| Crystal | Case | Theory | Remark | Result |
|---|---|---|---|---|
| the Σ53 (6-41)[11-2] symmetric tilt grain boundary in rock-salt TiN | - | RPBE | not checked against measurements | work of separation 2.27 J/m² |
| symmetric [1-100] tilt GB on the (11-22) plane in hcp Re | - | RPBE | not checked against measurements | work of separation 6.04 J/m² |
| the (114)[1-10] symmetric tilt grain boundary in θ-CuAl2 | - | DFT-PBEsol | not checked against measurements | work of separation 2.45 J/m² |
| Σ9 (110) twist grain boundary in bcc Mo | - | RPBE | not checked against measurements | work of separation 4.21 J/m² |
| C11b MoSi<sub>2</sub>(110)/C11b MoSi<sub>2</sub>(110) interface containing 11.3 × 10¹⁴ C atoms/cm² | written bottom/top, parallel close-packed rows | RPBE | the same calculation in r2SCAN missed its lab check; an idealized interface; the parted faces rebuild; a lower structure may exist | work of separation (at the weakest cut) 2.22 J/m² |
| hcp Ru(0001)/3.5 F atoms per nm²/hcp Ru(0001) junction | written bottom/top, parallel close-packed rows | DFT-PBEsol | the same calculation in r2SCAN missed its lab check; an idealized interface; the parted faces rebuild | work of separation (at the weakest cut) 4.01 J/m² |
| the Σ5 (310)[001] symmetric tilt grain boundary in bcc Nb | - | RPBE | not checked against measurements | work of separation 3.10 J/m² |
| asymmetric Σ5 (430)/(100) [001] tilt boundary in fcc gold | - | DFT (r2SCAN) | not checked against measurements | work of separation 1.66 J/m² |
| C54 TiSi2(001) / 7.7 N atoms per nm² / bcc Mo(110) junction | order: bottom to top, matched surface cells: 4:11, maximum strain: 2%, rotation of close-packed rows from the preceding crystal's: 13°, axis convention: a < b < c | DFT (r2SCAN) | this method missed its lab check; an idealized interface; the parted faces rebuild; a lower structure may exist | work of separation (at the weakest cut) 2.80 J/m² |
| interface between two C40 NbSi<sub>2</sub>(0001) slabs with 6.7 interfacial O atoms per nm² | written bottom/top, parallel close-packed rows | RPBE | the same calculation in r2SCAN missed its lab check; an idealized interface; the parted faces rebuild | work of separation (at the weakest cut) 1.60 J/m² |
| fcc Ir(111) junction with an Cl areal density of 6.9 × 10¹⁸ m⁻² between the two Ir leads | bottom layer named first, in-plane close-packed rows parallel, upper lead aligned with lower lead | DFT-PBEsol | the same calculation in r2SCAN missed its lab check; an idealized interface | work of separation (at the weakest cut) 1.82 J/m² |
| the Σ3 (110)/(114)[1-10] asymmetric tilt grain boundary in bcc W | - | RPBE | not checked against measurements | work of separation 4.76 J/m² |
| the Σ13 (431)[-111] symmetric tilt grain boundary in diamond-cubic Ge | - | DFT-PBEsol | not checked against measurements | work of separation 1.68 J/m² |
| symmetric [1-100] tilt GB on the (11-22) plane in hcp Ti | - | DFT (r2SCAN) | not checked against measurements; r2SCAN puts another bulk phase lower; the work of separation may be too high; may depend on the cell's size; the boundary is a wide layer | work of separation 4.15 J/m² |
| Σ3(774)/(558)[1-10] asymmetric tilt boundary of body-centered cubic tantalum | - | DFT-PBEsol | not checked against measurements; may depend on the cell's size | work of separation 4.62 J/m² |
| Σ75 (7-51)[11-2] symmetric tilt grain boundary in CsCl-type IrAl | - | DFT-PBEsol | not checked against measurements | work of separation 3.16 J/m² |
| the Σ13 (320)[001] symmetric tilt grain boundary in CsCl-type RuAl | - | DFT (r2SCAN) | not checked against measurements; may depend on the cell's size | work of separation 3.46 J/m² |
| C54-TiSi<sub>2</sub>(001)/C54-TiSi<sub>2</sub>(001) interface containing N at an areal density of 11.9 × 10¹⁴ atoms/cm² | written from lowest layer to highest, close-packed rows running in the same direction, cell with a shortest and c longest | DFT (r2SCAN) | this method missed its lab check; an idealized interface; the parted faces rebuild | work of separation (at the weakest cut) 1.59 J/m² |
| C11b WSi<sub>2</sub> (211) twin boundary | - | DFT (r2SCAN) | not checked against measurements | work of separation 3.33 J/m² |
| asymmetric Σ3 (55-7)/(-1-13) [1-10] tilt boundary in diamond-cubic carbon | - | hybrid DFT (HSE06) | not checked against measurements; a lower structure may exist; may depend on the cell's size | work of separation 8.55 J/m² |
| Σ57 (445)[1-10] symmetric tilt grain boundary in fcc Cu | - | RPBE | not checked against measurements; a lower structure may exist; the cut leaves faces that lie above the crystal's plain ones; may depend on the cell's size | work of separation 2.08 J/m² |
| L12-Al<sub>3</sub>Sc(111)/C (8.1 nm⁻²)/L12-Al<sub>3</sub>Sc(111) stack | bottom layer named first, in-plane close-packed rows parallel, upper lead aligned with lower lead | DFT-PBEsol | the same calculation in r2SCAN missed its lab check; an idealized interface; a lower structure may exist | work of separation (at the weakest cut) 2.43 J/m² |
| the Σ17 (223)[1-10] symmetric tilt grain boundary in rock-salt MgO | - | DFT (r2SCAN) | not checked against measurements | work of separation 2.87 J/m² |
| Σ19 (532)[-111] symmetric tilt grain boundary in diamond-cubic Si | - | DFT-PBEsol | not checked against measurements | work of separation 2.35 J/m² |